{"compound": "the reaction Cu(hfac)(cod)* → Cu(cyclo[CCH2CH2CHCHCH2CH2CH])(hfac)* + H* on Al-terminated θ-CuAl2(001) precovered with 13.7 H per nm²", "system": "1.83 nm² cell, cod: 1,5-cyclooctadiene, hfac: hexafluoroacetylacetonate", "method": "harmonic transition-state theory on rev-vdW-DF2", "remark": "this method missed its lab check on clean surfaces' barriers; the barrier may be too high, as the path starts above the reactants' lowest state; the surface itself rearranges; the layer rearranges into a higher form than its reference, and a lower one may exist; may include a further rebuilding of the surface; a lower path, on which other bonds change too, may exist; any barrier to entering the layer is left out; may be too fast, as any rise to the separated fragments isn't counted", "log10 of the reaction probability per collision from the gas (300 °C, if the layer doesn't block it)": -2.9}
{"compound": "one adsorbed zinc atom at a step with a triangular microfacet (B type) on the (0001) surface of ruthenium", "method": "transition-state theory on PBEsol", "remark": "the same calculation in r2SCAN+rVV10 missed its lab check on barriers", "rate per path of hopping along the step's foot (25 °C) [s⁻¹]": 540000, "rate per path of hopping along the step's foot (100 °C) [s⁻¹]": 1.1e+07, "rate per path of hopping along the step's foot (250 °C) [s⁻¹]": 3.7e+08, "rate per path of hopping along the step's foot (400 °C) [s⁻¹]": 2.5e+09}
{"compound": "Cl/Au(100) with 8.9 Cl atoms nm⁻² adsorbed on the originally clean surface", "system": "lateral cell area of 1.34 nm²", "method": "RPBE//r²SCAN+rVV10", "remark": "a rebuilt layer, which a real surface needn't reach; r2SCAN+rVV10 missed its lab check on level shifts", "work function [eV]": 6.54, "change in work function from the unmodified surface [eV]": 1.69}
{"compound": "α-cristobalite SiO2(101) with 4.9 single silanols per nm²", "system": "band of the C-H stretch of CH2 bonded to C and N (the higher in wavenumber of 2 such; 7 modes per cell) at the reacting site after the step O-H* + Hf(NEt2)4 → O-Hf(NEt2)3* + HNEt2, 1.6 nm² cell", "method": "PBEsol", "remark": "the product may have lower forms", "mean length of the stretching bonds [Å]": 1.110}
{"compound": "monoclinic ZrO2", "system": "N-on-O substitution adjacent to a Ti-on-Zr substitution, net charge +2, oxygen site of coordination number 3, defect symmetry C1", "method": "PBEsol at r²SCAN's lattice", "bond length N-O (at the defect) [Å]": 1.360}
{"compound": "monoclinic HfO2", "space_group": "P21/c", "system": "Sc on Hf's site next to Ti on Hf's site, charge 0, spin 1/2, about C1 symmetry, nucleus: Hf with 7 O at 2.03 to 2.22 Å, 2.15 Å from the atom with the most spin", "method": "PBEsol on HSE06 geometries", "remark": "a lower, rearranged state exists", "net spin on the atom (in its Voronoi cell) [electrons]": -0.009}
{"compound": "amorphous InGaZnO4 of low density (5.24 g/cm³)", "system": "hydroxyl's O at interstitial H (charge -1; with two electrons trapped on metals)", "method": "HSE06 on r²SCAN geometries", "remark": "such values missed their lab check; a learned potential made the glass; some sites may ionize in a larger cell; some sites aren't minima in HSE06; most sites include a lasting rearrangement of the glass; most sites are probably less stable than at charge +1", "size of the quadrupole coupling C_Q of ¹⁷O (mean over 34 sites) [MHz]": 6.19, "size of the quadrupole coupling C_Q of ¹⁷O (lowest of 34 sites) [MHz]": 3.89, "size of the quadrupole coupling C_Q of ¹⁷O (highest of 34 sites) [MHz]": 7.48, "scatter (1σ) of the size of the quadrupole coupling C_Q of ¹⁷O (over 34 sites) [MHz]": 0.88}
{"compound": "amorphous GeS2 network", "system": "reaction S-S + H2 → S-H + H-S of one molecule with one S-S bond, at one 2.06 Å bond picked for a low transition state, for a low product and as typical, with the attacked S bonded to 1 S and 1 Ge, and the leaving S to 1 S and 1 Ge at an angle of 101° to the bond, before the molecule comes", "method": "r²SCAN+rVV10", "remark": "a learned potential made the glass", "Bader charge of the attacked S [e]": -0.30, "Bader charge of the leaving S [e]": -0.30}
{"compound": "diamond cubic Si", "system": "Ga on a lattice site adjacent to In on a lattice site, N↑ − N↓ equivalent to 0 μB at q = 0 and 1 μB at q = -1", "method": "DD-r²SCAN", "remark": "such values missed their lab check", "relaxation energy (charge 0, from the geometry of charge -1) [eV]": 0.17, "Huang Rhys factor (charge 0, from the geometry of charge -1)": 10, "effective phonon energy (charge 0, along the 0/-1 configuration coordinate) [meV]": 16, "relaxation energy (charge -1, from the geometry of charge 0) [eV]": 0.23, "Huang Rhys factor (charge -1, from the geometry of charge 0)": 10, "effective phonon energy (charge -1, along the 0/-1 configuration coordinate) [meV]": 22}
{"compound": "bare NiAl(110)", "system": "ordered monolayer of the thiol C11H24S (R-SH → RS* + ½ H2, R = undecyl), 4.33 molecules per nm², 1 per cell", "method": "optB88-vdW on rev-vdW-DF2 geometries", "remark": "not checked against measurements; noisy by about 0.05 eV", "work function of the uncoated surface [eV]": 4.92}
{"compound": "SiH3Cl* → SiH2Cl* + H* on Si-terminated tetragonal WSi2(112) with 14.5 preadsorbed Si atoms/nm²", "system": "simulation cell of 1.24 nm² in the surface plane", "method": "RPBE//rev-vdW-DF2", "remark": "not checked against measurements; the surface itself rearranges; the layer rearranges into a lower form than its reference; an adsorbed state may be short-lived; the search may have missed a lower arrangement of the layer", "reaction energy (each species adsorbed separately) [eV]": -1.31}
{"compound": "Ni_Mo defect 2.5 Å below the Mo(111) surface", "method": "r²SCAN+rVV10 on rescaled rev-vdW-DF2 geometries", "remark": "the same calculation in rev-vdW-DF2 missed its lab check on pure metals", "substitution energy (Ni taken from ferromagnetic solid Ni, Mo returned to solid Mo) [eV]": 1.12, "segregation energy (from the like site 5.2 Å deep, negative if this site is favored) [eV]": -0.08}